Compound, Symmetry, Case, Method, Surface energy γ [J/m2], experiment
SiC, Cm, "(010) surface, 5.8 Å film", non-SCC DFTB (tight binding), 0.29, "SiC (hexagonal, P63mc): mean surface energy 3 J/m²"
Al₂O₃ (11-20) surface, R3m, 6.0 Å thick film, r2SCAN meta-GGA, 1.29, Al2O3 (phase not stated): mean surface energy 0.905 J/m² (face)